Calculations on interstitial H adjacent to an Y dopant on a Hf site (Hᵢ–Y_Hf) in ferroelectric orthorhombic hafnium(IV) oxide (in its lowest form at each charge) with HSE06 (remark: not checked against measurements) yield a relaxation volume (charge -2, Fermi level at the valence band top) of 9.6 Å³, a relaxation volume (charge -2, Fermi level at the conduction band bottom) of 6.8 Å³, a slope of the formation energy with tensile biaxial strain in the (001) plane (charge -2, Fermi level at the valence band top) of -99 meV/% and a slope of the formation energy with tensile strain under uniaxial stress along [100] (charge -2, Fermi level at the valence band top) of 16 meV/%.